## t-Hf0.5Zr0.5O2 (101) slab in vacuum (P42/nmc, 6 cation layers), indexed on a 3.6 × 3.6 × 5.2 Å cell, Hf and Zr in alternate planes, bare, doped with 1 Ta for Hf and 1 N for O per 45 Å² cell, dopants in the second cation layer
PBEsol on r²SCAN+rVV10 geometries results
remark: not checked against measurements; the doped film is only metastable
Ta solution energy with monoclinic TaON as source and monoclinic HfO2 as sink: 0.298 eV per Ta
Δ(E_vac,near − E_vac,far) on doping (faces near to and far from the dopants): -1.02 eV